crystal & symmetry & system & theory & remark & result & expt. \\
\hline
SrAl2Se4 & Cccm & Ge substituting for Al, 1 in 16 & DFT-HSE06 & doubtful: it includes the strain energy of another functional's geometry & substitution energy 2.8 eV & - \\
iron arsenide & - & (001) thin film, approximately 9 Å thick & DFT-PBEsol & not the ground state; doubtful & density of states within about 0.2 eV of the Fermi level 1.019 states/eV per atom; spin polarisation near the Fermi level -39.06 %; largest spin moment on one atom 1.900 μB & - \\
chromium phosphide & P-6m2 & S atom occupying a P lattice site, 25% S-doped & DFT-HSE06 & - & density of states within about 0.4 eV of the Fermi level 0.317 states/eV per atom & - \\
RuZn4(110) surface & I4/m & 4.4 Å thin film & DFT-r2SCAN & - & density of states within about 0.2 eV of the Fermi level 0.525 states/eV per atom & - \\
Ni4ZnO8 & R-3m & - & HISS & not the ground state & largest spin moment on one atom 1.757 μB & - \\
BaSr15 & P4/mmm & neutral Ba interstitial, 32-atom cell & DFT-PBEsol & - & density of states within about 0.4 eV of the Fermi level 1.337 states/eV per atom & - \\
Li4OBr2 & I4/mmm & (100) surface, 5.8 Å film & WC & doubtful: it includes the strain energy of another functional's geometry & surface energy 0.4 J/m2 & - \\
tin disulfide & I4_1/amd & - & DFT-HSE06 & - & calculated widest gap near the Fermi level 2.014 eV; calculated gap between filled and empty levels 2.014 eV & SnS2 (berndtite, P-3m1): band gap 2.1 eV \\
Ti3Pt4Bi4 & I-42m & - & r²SCANh & - & calculated band gap 1.0 eV & - \\
TaNb4Ru5 & P4/m & - & DFT-PBEsol & - & elastic constant C33 391.5 GPa; elastic constant C44 73.07 GPa; Poisson's ratio (Hill average) 0.383; longitudinal speed of sound in a polycrystal 5.486 km/s; transverse speed of sound in a polycrystal 2.392 km/s; elastic Debye temperature 322.3 K & - \\
Ti3VO8 & C222 & - & AM05 & doubtful: it includes the strain energy of another functional's geometry & energy of formation -3.0 eV/atom & - \\
lithium hexachloroniobate & R-3 & Ta atom occupying a Nb lattice site, 1-in-4 replacement & DFT-r2SCAN & - & calculated widest gap near the Fermi level 2.449 eV; calculated gap between filled and empty levels 2.449 eV & - \\
La2AuZnSi2 & P-6m2 & - & DFT-HSE06 & doubtful: it includes the strain energy of another functional's geometry & energy of formation -0.8 eV/atom & - \\
AuSbTe2 & Cmmm & neutral Te on the Sb site, 32-atom supercell & MVS & - & density of states within about 0.4 eV of the Fermi level 0.415 states/eV per atom & - \\
CrFe5Al4 & P4/mmm & - & PET-OMat-S (machine-learned potential) & - & bulk modulus 179 GPa & - \\
Ca2GeS4 & P2_1 & N atom occupying a S lattice site (site 3 of 4), 1-in-16 replacement & rev-vdW-DF2 & - & calculated gap between filled and empty levels 0.820 eV & - \\
NaLi3Mn2Br4Cl4 & Pm & - & MACE-MPA-0 (machine-learned potential) & - & shear modulus (Hill average) 9.83 GPa; Young's modulus (Hill average) 25.24 GPa; highest zone-centre vibration of the computed cell 320.2 cm⁻¹; energy of mixing from Li2MnBr2Cl2 and Na2MnBr2Cl2 in the Pmm2 structure 0.251 meV/atom; Poisson's ratio (Hill average) 0.284; longitudinal speed of sound in a polycrystal 3.273 km/s & - \\
RhAsS & P2_13 & - & DFT-r2SCAN & - & energy of formation -0.7 eV/atom & - \\
V2Mo & Fd-3m & neutral Mo vacancy, 24-atom cell, Mo-rich & MACE-MPA-0 (machine-learned potential) & - & defect formation energy 4.2 eV & - \\
IrNiCu2Al4 & Cmm2 & - & DFT-HSE06 & - & density of states within about 0.4 eV of the Fermi level 0.228 states/eV per atom & - \\
MgCd3STe3 & R3m & neutral missing Mg atom, 32-atom supercell & DFT-HSE06 & - & calculated widest gap near the Fermi level 1.150 eV; calculated gap between filled and empty levels 0.000 eV & - \\
Ag2SnSe3 & Fdd2 & - & HISS & - & calculated gap between filled and empty levels 0.632 eV & - \\
Sb2SSeTe & P1 & neutral missing Te atom (site 1 of 3), supercell size: 30 atoms, reference: pure elements & r²SCAN+D3(BJ) & - & defect formation energy 1.0 eV & - \\
AgCu4Al2 & I4/mmm & (100) surface, 7.5 Å film & DFT-r2SCAN & - & surface energy 1.6 J/m2 & - \\